DFT results

* dissociative electron attachment to gas-phase SbF<sub>2</sub>Cl yielding SbF<sub>2</sub>⁻ + Cl: ωB97M-V//ωB97X-D3(BJ) (remark: not checked against measurements) thermochemical threshold energy at 0 K 2.19 eV
* N_O defect in amorphous InGaZnO<sub>4</sub> with a low mass density of 4.75 g cm⁻³, threefold O site in the pristine host, with Ga at 1.80 Å and Zn at 1.91 and 2.10 Å: HISS (remark: a learned potential made the glass; not checked against measurements, and a related check on crystals missed; a single hole may be bound too weakly; one site in one model) transition level below conduction band (+1/0) 1.91 eV, transition level below conduction band (0/-1) 0.70 eV, transition level above valence band (+1/0) 1.69 eV, transition level above valence band (0/-1) 2.89 eV
* single Mn adatom on freestanding single-layer h-BN with an N-centred tetravacancy (central N and its three neighbours removed), relaxed adsorption geometry: r²SCAN+rVV10 (remark: this method missed its lab check) distance from the sheet's mid-plane 0.04 Å
* AlCl3 on clean InP(110), intact molecule, surface coverage 0.68 nm^-2: r²SCAN+rVV10 net Bader charge on the adsorbate -0.01 e, vacuum level shift on adsorption 0.49 eV